Simulation summary

PBEsol+D3(BJ) gives Al4P3As (space group P3m1) a hole mass (harmonic mean over directions) of 0.373 m_e, a shear modulus (Hill average) of 42.03 GPa, a Young's modulus (Hill average) of 108.7 GPa, an elastic constant C11 of 150.3 GPa and an elastic constant C12 of 63.46 GPa.
r²SCAN predicts that Rb2Pt (space group Fm-3m) (lattice parameters set to Cs2Pt values) has a mean distance to the nearest neighbour of 3.530 Å and a mean distance from the Rb site to its 4 nearest neighbours of 3.530 Å.
PBEsol predicts that CaYPt4Ga2 (space group P-6m2) has an elastic constant C33 of 123.7 GPa, an elastic constant C44 of 48.94 GPa, a Poisson's ratio (Hill average) of 0.323, a longitudinal speed of sound in a polycrystal of 3.686 km/s, a transverse speed of sound in a polycrystal of 1.884 km/s and an elastic Debye temperature of 237.9 K.
GFN1-xTB (tight binding) gives ordered Sn0.7Si0.3 (space group R3m) a bulk modulus of 61 GPa.